Computed values

| compound | space group | system | functional | remark | result |
|---|---|---|---|---|---|
| trigonal S₈Sn₃Zr | P-3m1, trigonal | - | r2SCAN | doubtful: it includes the strain energy of another functional's geometry | formation energy from the elements -0.77 eV atom⁻¹ |
| HfS₂Se₂Ti | - | phosphorus incorporated on the sulfur sublattice (PS) in a sheet, 1-in-12 replacement | AM05 | - | calculated energy separation between the highest filled and lowest empty states 0.000 eV |
| rhombohedral N₈Si₃Zr₃ | R3, rhombohedral | - | PBE | - | orientationally averaged effective hole mass (harmonic average) 1.477 m0 |
| hexagonal NbSSe | P-6m2, hexagonal | neutral sulfur on the selenium site (SSe), pure-element reservoirs, 24-atom supercell | PET-MAD-S 1.6 (machine-learned potential) | doubtful: it includes the strain energy of another functional's geometry | formation enthalpy -0.49 eV |